Computed values

LaGa2Al in Ama2 | r2SCAN | mean La Bader volume: 23.6 Å^3 | mean Ga Bader volume: 22.3 Å^3 | mean Al Bader volume: 19.2 Å^3
In(SeO₃)F in #11 | r2SCAN | occupation n_2p per O atom: 4.8 | occupied O 2p band centre relative to the VBM: -2.70 eV | occupation n_2p per F atom: 5.6 | occupied F 2p band centre relative to the VBM: -3.34 eV
francium lithium aluminum arsenide Fr₂LiAlAs₂ in #72 | r2SCAN+rVV10 | mean atoms-in-molecules (AIM) charge on Fr: 0.68 e | mean atoms-in-molecules (AIM) charge on Li: 0.87 e | mean atoms-in-molecules (AIM) charge on Al: 1.96 e | mean atoms-in-molecules (AIM) charge on As: -2.10 e
Ca-Au-Bi compound Ca₃Au₈Bi in #156 | r2SCAN | imaginary dielectric function ε2 (interband only) at 0.5 eV: 76 | imaginary dielectric function ε2 (interband only) at 0.75 eV: 84 | imaginary dielectric function ε2 (interband only) at 1 eV: 60 | imaginary dielectric function ε2 (interband only) at 1.25 eV: 39 | imaginary dielectric function ε2 (interband only) at 1.5 eV: 25 | imaginary dielectric function ε2 (interband only) at 2 eV: 15
Zr-Fe-Ir-Al compound ZrFeIrAl in #216 | r2SCAN | occupation n_3p per Al atom: 2.4 | occupied Al 3p band centre relative to the VBM: -3.46 eV
rubidium americium oxide RbAmO₂ in #194 | r2SCAN | net spin moment: 1.50 Bohr magnetons per atom
Ca-Mg-Zn-Ga compound CaMgZn₂Ga₂ in #164 | r2SCAN | ρλ along the worst axis: 16.3 ×10⁻¹⁶ Ω m²
Au8Ga2Sn in C2/m | r2SCAN | main component Vzz of the EFG tensor at Ga: -2.69 ×10²¹ V/m² | EFG asymmetry (Ga): 0.60 | Ga quadrupolar coupling magnitude: 11.1 MHz | highest pure quadrupole resonance frequency of gallium: 5.88 MHz | main component Vzz of the EFG tensor at Sn: -10.0 ×10²¹ V/m² | EFG asymmetry (Sn): 0.26
Ba-Mg-Au-Sn compound BaMgAu₄Sn₂ in #166 | r2SCAN | N(EF) with SOC: 0.33 per eV per atom
magnesium tin telluride Mg₃SnTe₄ in #121 | r2SCAN+rVV10 (remark: elastically unstable) | mass per unit volume: 4.04 g/cm3
Pd6GaSe2 in I4mm | r2SCAN | occupation n_4p per Se atom: 4.3 | normalized first moment of the occupied Se 4p projected density of states about EF: -4.37 eV
Ti4Ir3Cu in Fmmm | r2SCAN | mean Ti Bader volume: 9.3 Å^3 | mean Ir Bader volume: 22.1 Å^3 | mean Cu Bader volume: 14.1 Å^3
rubidium manganese indium chloride RbMnInCl₄ in #11 | r2SCAN+U+rVV10 shifted to the HSE06 gap | lowest photon energy with direct absorption coefficient α_dir ≥ 1 μm⁻¹: 3.46 eV | computed absorption onset relative to the band gap: 0.00 eV | lowest photon energy with direct absorption coefficient α_dir ≥ 10 μm⁻¹: 3.73 eV | α_dir(589 nm): 0.00 per μm | limiting efficiency of a 0.5-micrometre-thick solar cell based on the direct absorption spectrum: 1.4 %
MgAlO(PO₄) in #14 | r2SCAN shifted to the HSE06 gap | lowest photon energy with direct absorption coefficient α_dir ≥ 1 μm⁻¹: 7.90 eV | computed absorption onset relative to the band gap: 0.87 eV | lowest photon energy with direct absorption coefficient α_dir ≥ 10 μm⁻¹: 8.73 eV | α_dir(589 nm): 0.00 per μm | limiting efficiency of a 0.5-micrometre-thick solar cell based on the direct absorption spectrum: 0.0 %
Mg-Mo-Ni compound MgMoNi₁₄ in #123 | r2SCAN | occupation n_4d per Mo atom: 5.4 | normalized first moment of the occupied Mo 4d projected density of states about EF: -3.48 eV | occupation n_3d per Ni atom: 8.8 | normalized first moment of the occupied Ni 3d projected density of states about EF: -2.22 eV
Sc-Cu-In compound Sc₅CuIn₃ in #193 | r2SCAN | mean atoms-in-molecules (AIM) charge on Sc: 1.44 e | mean atoms-in-molecules (AIM) charge on Cu: -1.38 e | mean atoms-in-molecules (AIM) charge on In: -1.95 e
Sc-Ni-Rh-Au compound ScNiRhAu in #47 | r2SCAN | reflectance at 450 nm: 62 % | reflectance at 550 nm: 61 % | reflectance at 633 nm: 60 % | reflectance at 650 nm: 59 %
Li2PdP2O7 in Imma | r2SCAN | splitting of the top two valence bands: 0.69 eV
barium plutonium bromide BaPuBr₆ in #148 | r2SCAN+rVV10 | energy above the ground-state hull: 52 meV atom⁻¹ | atomization energy per atom: 3.75 eV/atom | mass per unit volume: 4.85 g/cm3 | formation enthalpy with spin-orbit coupling: -1.910 eV/atom
VAsTe₄ in #12 | r2SCAN+rVV10 | nearest-neighbour V–Te distance: 2.71 Å | nearest-neighbour As–Te distance: 2.80 Å
Ta-Ir-Cu-Ga compound TaIrCuGa in #216 | r2SCAN shifted to the HSE06 gap | α_dir(589 nm): 31 per μm | limiting efficiency of a 0.5-micrometre-thick solar cell based on the direct absorption spectrum: 12.5 %
Ca-Hf-Ni compound CaHfNi₂ in #123 | r2SCAN | Re(ε) at 633 nm: -1.9 | absorptive part ε2 of the complex permittivity for 633 nm light: 13
C₅H₅NIBr in #2 | r2SCAN+rVV10 | occupation n_5p per I atom: 5.7 | occupied I 5p band centre relative to the VBM: -0.34 eV | occupation n_4p per Br atom: 5.0 | occupied Br 4p band centre relative to the VBM: -3.01 eV
MnSc2TiO6 in P21/c | r2SCAN+U | me* at 17° from c: 3.3 m0 | mn* at 17° to the bc-plane normal: 3.9 m0 | conduction-band effective mass along b: 5.2 m0